Calculated properties

formula & symmetry & system & method & remark & result \\
\hline
amorphous multicomponent oxide with In, Ga and Zn cations in a mole ratio of 5:1:6 & - & O atom (neighbours Ga at 1.81 Å (which has 4 O), Zn at 2.13 Å (4 O), In at 2.18 Å (6 O), In at 2.30 Å (6 O)), defect-free, quenched sample 7, rearranged to a lower-energy structure, broadened by 1 eV, energy axis aligned to the experimental ZnO peak & r2SCAN with a full core hole & not checked against measurements; a learned potential made the glass & O K-edge absorption cross section at the 1st of 2 peaks 1.21 Mb; O K-edge absorption cross section at the 2nd of 2 peaks 0.55 Mb \\
gaseous TeCl(NiPr2) & - & name: chloro(diisopropylamido)tellurium & PBE0-D3(BJ)//ωB97X-D3(BJ) & not checked against measurements & vertical ionization energy 7.91 eV; vertical first electron affinity 0.22 eV; adiabatic electron affinity (AEA) 1.49 eV; negative-ion vertical detachment energy 2.88 eV \\
a-MgSiO3 & - & reaction Si-O + HCl → Si-Cl + H-O of one molecule with one Si-O bond, minimum over the sampled bonds of this type & r2SCAN+rVV10 & this method missed its lab check on reaction energies; a learned potential made the glass; the search is unsure in glasses with a metal & reaction energy relative to the gas-phase molecule and the pristine glass (negative = exothermic) 0.15 eV \\
amorphous In-Ga-Zn oxide (In:Ga:Zn = 1:4:1) & - & Ga atom (bonded to 5 O; 3.78 Å from the defect) at an O vacancy (charge 0; the missing O was bonded to 3 Ga and 1 Zn; nearest metals Ga at 1.4 Å, Ga at 1.8 Å, Ga at 2.4 Å, Zn at 2.5 Å and Ga at 3.7 Å) & DFT (r2SCAN) & not checked against measurements; a learned potential made the glass; with the core hole its sign may differ & initial-state Ga 1s core-level binding energy shift relative to the Ga average in the defect-free film -0.08 eV; initial-state chemical shift of the Ga 1s XPS binding energy from the same atom's defect-free value -0.10 eV \\
β-Si3N4(0001) surface terminated with 6.0 NH2 and 6.0 NH per nm² & - & band of the Si-N stretch of NH2 bonded to Si (mixed with the motion of the slab's own bonds; one mode per cell) at the reacting site before the step N-H* + SiCl4 → N-SiCl3* + HCl, 1.5 nm² surface cell & DFT-PBEsol & - & average length of the bonds undergoing the stretching vibration 1.732 angstrom \\
zinc-blende Si0.5Ge0.5 & F-43m & Hg substitutional on Si (HgSi), quasi-Td defect in the ordered alloy, charge q = +1, spin state S = 3/2 & hybrid DFT (HSE06) & the ground state is unsure; probably depends on the cell's size; sensitive to the k-mesh & spin population summed over all Ge atoms 1.80 electrons; spin population summed over all Hg atoms 0.34 electrons; spin population summed over all Si atoms 0.86 electrons \\
I-covered Si(100) at 13.5 I atoms/nm², starting from the clean p(2×2) buckled-dimer surface & - & reaction HI(g) → I(surface) + 1/2 H2(g), 1.18 nm² supercell & rev-vdW-DF2//r2SCAN+rVV10 & r2SCAN+rVV10 missed its lab check on metals; a rebuilt layer, which a real surface needn't reach & average reaction energy from zero to this coverage -0.96 eV \\
rutile stannic oxide & - & Re dopant on a Sn site, charge +2, spin 1/2, about D2h symmetry, nucleus: Sn with 6 O at 2.04 to 2.17 Å, 3.76 Å from the atom with the most spin, mean of 4 alike & PBEsol on HSE06 geometries & the isotropic part lacks core polarization & a_iso(¹¹⁹Sn) -86.3 MHz; A_dip(¹¹⁹Sn) (A∥ = A_iso + 2A_dip) -5.52 MHz \\
β-gallium(III) oxide & - & vacancy-vacancy pair (VO–VO), charge +1, spin 1/2, on the O site with 3 Ga at a mean 1.91 Å and the O site with 3 Ga at a mean 1.87 Å, about C1 symmetry, nucleus: Ga with 4 O at 1.83 to 1.91 Å, 5.79 Å from the atom with the most spin & hybrid DFT (HSE06) & this charge is never the stable one; the isotropic part lacks core polarization & principal value of A(⁶⁹Ga) closest to zero 35.8 MHz; intermediate-magnitude principal value of the ⁶⁹Ga hyperfine tensor 36.1 MHz; largest-magnitude principal value of the ⁶⁹Ga hyperfine tensor 40.5 MHz \\
Al(CH3)2ClI* → Al(CH3)2I* + Cl*, Al/Cu-terminated θ-CuAl2(101) & - & - & rev-vdW-DF2 & this method puts whole depositions too far uphill; an adsorbate has partly split & reaction energy relative to isolated adsorbed species, without coadsorbate interactions -0.22 eV \\
α-cristobalite SiO2(101) with 4.9 single silanols per nm² & - & Ga atom (in C2H6GaN; bonded to N, and to 2 O of the surface) of the adsorbed product of the step O-Ga(NMe2)2* + H → O-Ga(NMe2)* + HNMe2 (earlier: Ga(NMe2)3 monomer binds at O-H and loses NMe2 as HNMe2), coverage 0.61 per nm² & r2SCAN ΔSCF on r2SCAN+rVV10 geometries & its lab check passed, but had no case like this; its calibration, in a metal, may not carry over; the product may have lower forms; about the mean of a spin-split line & EB(Ga 2p3/2) (adsorbate-free surface E_vac = 0, calibrated to one experimental line) 1123.36 eV \\
intermediate of the gas-phase ligand exchange Mo(CH2CHCH2)Cp(CO)2 + Al(CH3)3 → Mo(CH3)Cp(CO)2 + Al(CH2CHCH2)(CH3)2 & - & singlet state, old and new bonds both present & PW6B95-D3(BJ)//ωB97X-D3(BJ) & not checked against measurements & ΔH_298 with respect to the isolated reactants 55.6 kJ/mol \\
a regular Hf-O bond near the interface of monoclinic HfO2(001) on amorphous SiO2 & - & 0.3 Å into the monoclinic HfO2 from interface 1, total charge 0, reaction: Hf-O + H2S → Hf-SH + H-O & r2SCAN+rVV10 + transition-state theory with a kT/h prefactor & one path at one site in one model; not checked against measurements & log10(k_forward [s⁻¹]), ZPE included, at 125 °C 5.6; log10(k_forward [s⁻¹]), ZPE included, at 400 °C 8.8; base-10 logarithm of the reverse rate constant (s⁻¹) including zero-point energy at 125 °C 9.2; base-10 logarithm of the reverse rate constant (s⁻¹) including zero-point energy at 400 °C 10.9 \\
Re & P63/mmc & Sb migration by the vacancy mechanism, on Re's site, paired with a vacancy of Re & DFT (r2SCAN) & - & Q_Bader(Sb), lowest-energy state 0.06 e; magnetic moment of the antimony atom in the minimum-energy configuration 0 Bohr magnetons; ΔV_rel (ground state) 0.0 Å3; d_min(Sb-Re) in the lowest-energy configuration 2.76 angstrom \\
gaseous CoCl2(NHMe2) & - & name: dichloro(dimethylamine)cobalt & G0W0@ωB97X-D3(BJ)//ωB97X-D3(BJ) & not checked against measurements & ionisation energy of occupied level 13, counted from the highest, degenerate levels grouped 12.8 eV; ionisation energy of occupied level 14, counted from the highest, degenerate levels grouped 13.0 eV; ionisation energy of occupied level 15, counted from the highest, degenerate levels grouped 13.5 eV; ionisation energy of occupied level 16, counted from the highest, degenerate levels grouped 14.1 eV; ionisation energy of occupied level 17, counted from the highest, degenerate levels grouped 14.5 eV; ionisation energy of occupied level 18, counted from the highest, degenerate levels grouped 14.5 eV \\
zinc-blende boron nitride & - & C-S pair (CN–SN), charge +1, spin 1/2, about Cs symmetry, nucleus: B with 4 N at 1.56 to 1.58 Å, 3.97 Å from the atom with the most spin & DD-PBE0 on HSE06 geometries & - & a_iso(¹¹B) 3.29 MHz; axial part b of the boron-11 hyperfine tensor (where A∥ = a + 2b) 2.09 MHz; ¹¹B quadrupolar coupling constant CQ 0.33 MHz; local spin population from Voronoi analysis 0.013 electrons \\
homogeneous gas-phase protolytic reaction between WH(O)2Cl and H2 producing WH2(O)2 and HCl & - & - & ωB97X-D3(BJ) & - & entropy of activation at 298 K and 1 bar (singlet pathway, from separated reactants) -118.3 J/(mol K); zero-point energy correction to the activation enthalpy from separated reactants (singlet pathway) 8.7 kJ/mol \\
amorphous multicomponent oxide with In, Ga and Zn cations in a mole ratio of 2:1:2 & - & In atom (bonded to 5 O at 2.03 to 2.24 Å), defect-free, melt-quenched sample 7 & DFT (r2SCAN) & such values missed their lab check, which had only other elements; a learned potential made the glass & ¹¹⁵In quadrupolar coupling constant C_Q -304 MHz; EFG asymmetry parameter η 0.08 \\
barium-doped ZrO2 in the polar Pca2_1 phase, Ba on 6.25% of cation sites with compensating V_O on 3.12% of O sites & - & film constrained in plane to the (001) net of the polar phase, biaxially strained by -2%, own lowest-energy orientation, alloy modeled by one Zr30Ba2O62 SQS & r2SCAN+rVV10 & - & volume per cation site 34.43 Å3; σ∥ (mean in-plane stress, tensile positive) -0.9 GPa \\
added hydrogen atom in amorphous W2C & - & not ZPE-corrected, lowest-energy site of one cell, surrounding W atoms at 1.86, 1.86 and 1.89 Å & DFT (r2SCAN) & not checked against measurements; a learned potential made the glass & solution energy per atom at the most stable site relative to H2 gas -0.23 eV \\
hydroxylated m-HfO2(-111) with 2.3 terminal OH, 2.3 bridging OH and 2.3 H2O per nm² & - & surface Hf atom (bonded to 6 O, and to O of the adsorbate; 1.9 Å below the adsorbate-free surface's top heavy atom) beside the adsorbed product of the step O-H* + Ti(OiPr)4 → O-Ti(OiPr)3* + iPrOH, surface coverage 0.76 nm⁻² & r2SCAN ΔSCF on r2SCAN+rVV10 geometries & its lab check passed, but had no case like this; the product may have lower forms; less sure for a transition metal in a compound & binding energy offset of the hafnium 4f7/2 photoemission peak from the substrate's own peak 0.07 eV; initial-state term of ΔEB(Hf 4f7/2) relative to the substrate line 0.01 eV; final-state contribution to the Hf 4f7/2 core-level shift relative to the substrate peak 0.06 eV \\
AlSb & F-43m & recoiling Sb atom, bonded to 4 Al, 144-atom cell at 0 K, kicked along [1 0.08 0.09], 55° from pointing at a bonded neighbour, on a line that passes 1.6 Å from the Al atom 4.9 Å ahead, one trajectory after a recoil of 14.3 eV & r2SCAN molecular dynamics & - & E_pot(t = 79.24 fs) − E_pot(perfect crystal) 8.39 eV; E_pot(t = 116.91 fs) − E_pot(perfect crystal) 10.54 eV; E_pot(t = 170.47 fs) − E_pot(perfect crystal) 11.01 eV; E_pot(t = 258.13 fs) − E_pot(perfect crystal) 11.07 eV; E_pot(t = 384.74 fs) − E_pot(perfect crystal) 10.56 eV; E_pot(t = 574.66 fs) − E_pot(perfect crystal) 10.16 eV \\
Ru & P63/mmc & cleavage through a sheet of Cr on Ru sites in the (0001) plane, 3.95 Cr per nm² or 1 per 4 primitive cells of the plane, neutral cell, cut between atomic planes 2.13 Å apart, with Cr on the relaxed surface after cleaving & DFT (r2SCAN) & r2SCAN probably overstates the clean faces' magnetism & Bader charge on Cr 0.77 e; minimum Cr-Ru distance 2.631 angstrom; Cr height above the topmost host atom 0.07 angstrom; magnetic moment on the Cr atom 2.86 Bohr magnetons \\
short-circuited capacitor of tetragonal P4mm PbZr0.5Ti0.5O3(001) with Rh-terminated RhAl(001) electrodes & - & 16 cation planes thick, ending in (Zr,Ti)O2 below and PbO above, ordered alloy, CsCl-type RhAl strained to fit the film, abrupt single-domain model, polarized toward the top interface, planes counted from the interface that the polarization points away from & r2SCAN+rVV10 & not checked against measurements; the electrode is strained by up to 5.2% & out-of-plane polar offset Δz(cation–anion) at cation plane 7 0.35 angstrom; out-of-plane polar offset Δz(cation–anion) at cation plane 8 0.47 angstrom; out-of-plane polar offset Δz(cation–anion) at cation plane 9 0.35 angstrom; out-of-plane polar offset Δz(cation–anion) at cation plane 10 0.47 angstrom; out-of-plane polar offset Δz(cation–anion) at cation plane 11 0.35 angstrom; out-of-plane polar offset Δz(cation–anion) at cation plane 12 0.46 angstrom \\
gaseous MoHF & - & name: fluorohydridomolybdenum & binary-encounter-Bethe (BEB) theory on G0W0 levels//ωB97X-D3(BJ) & not checked against measurements & total electron-impact ionization cross section at 70 eV 7.57 Å²; total electron-impact ionization cross section at 100 eV 7.45 Å²; total electron-impact ionization cross section at 200 eV 6.12 Å²; total electron-impact ionization cross section at 500 eV 3.73 Å²; total electron-impact ionization cross section at 1000 eV 2.30 Å² \\
homogeneous gas-phase protolytic reaction between Ti(NH2)3F and NH3 producing Ti(NH2)4 and HF & - & - & transition-state theory with Eckart tunneling on r2SCAN-D4//ωB97X-D3(BJ) & the same calculation in ωB97M-V missed its lab check on rates & log10 of the high-pressure-limit rate constant (cm³ molecule⁻¹ s⁻¹) at 100 °C -26.7; log10 of the high-pressure-limit rate constant (cm³ molecule⁻¹ s⁻¹) at 200 °C -22.9; log10 of the high-pressure-limit rate constant (cm³ molecule⁻¹ s⁻¹) at 300 °C -20.6; log10 of the high-pressure-limit rate constant (cm³ molecule⁻¹ s⁻¹) at 400 °C -19.3 \\
one Zr atom adsorbed on the (111) face of TiN terminated by NH in place of every atom of the next N plane & - & - & RPBE & the same calculation in r2SCAN+rVV10 missed its lab check on metal adatoms; the adatom is metastable, as it's lower once it enters or rearranges the surface; it has partly or wholly broken a bond of the surface; an idealized termination & atomic adsorption energy with respect to the isolated atom (negative means binding) -6.386 eV \\
periclase (magnesium oxide) & - & Cu substitutional on Mg (CuMg), charge 0, spin 1/2, about D4h symmetry, nucleus: Mg with 6 O at 2.06 to 2.11 Å, 4.22 Å from the atom with the most spin, mean of 4 alike & hybrid DFT (HSE06) & - & ²⁵Mg NQCC -1.87 MHz; EFG asymmetry parameter η 0.14; local spin population from Voronoi analysis 0.001 electrons \\
bare monoclinic WO3(001) & - & ordered monolayer of the carboxylic acid C7H5F9O2 (R-COOH → RCOO* + H*, R = 1H,1H,2H,2H-perfluorohexyl, H* on a surface anion) & optB88-vdW on rev-vdW-DF2 geometries & this kind of calculation missed its lab check; at one density or more, protons moved, so the layer isn't quite the equation's product & surface density that minimises the energy per molecule, of the two values 1.84 and 3.69 3.69 molecules/nm² \\
Mg-on-Ga substitution close to the interface of a pseudomorphic Al0.25Ga0.75N layer on GaN(0001) & - & 4.0 Å into the Al0.25Ga0.75N from interface 1, the Ga face, (0001), of GaN against Al0.25Ga0.75N & HISS & one site in one model; shallow levels aren't counted & stable charge state at the VBM of GaN 0.00 e; thermodynamically stable charge state at EF = E_CBM in GaN -1 e \\
sphalerite (zinc sulphide) & - & Na substitutional on Zn (NaZn) & hybrid DFT (HSE06) & - & nearest-neighbour Na–S distance, charge state 0 2.52 angstrom; off-centre displacement of the Na atom at charge 0 0.11 angstrom \\
homogeneous gas reaction in which NiCl2 and In(CH3)3 swap ligands to yield Ni(CH3)Cl and In(CH3)2Cl & - & - & collision-limit rate theory on PBE0-D3(BJ)//ωB97X-D3(BJ) & not checked against measurements; no saddle was found, and the real rate may be far lower; the pair may be trapped as a complex & log10 rate constant (upper bound, cm3 molecule-1 s-1, 100 °C, high-P limit) -9.6; log10 rate constant (upper bound, cm3 molecule-1 s-1, 200 °C, high-P limit) -9.5; log10 rate constant (upper bound, cm3 molecule-1 s-1, 300 °C, high-P limit) -9.5; log10 rate constant (upper bound, cm3 molecule-1 s-1, 400 °C, high-P limit) -9.5 \\